Simulation summary

m-hafnia, Fe_i, charge +1, spin 3/2, about Ci symmetry, nucleus: Hf with 7 O at 2.08 to 2.26 Å and 1 Fe at 2.48 Å, 2.48 Å from the atom with the most spin, mean of 2 alike by r2SCAN on HSE06 geometries (remark: hardly checked against measurements for such a metal; the isotropic part lacks core polarization) → ¹⁷⁷Hf isotropic hyperfine parameter a_iso -4.97 MHz, axial hyperfine constant b of hafnium-177 with A∥ = a + 2b -0.39 MHz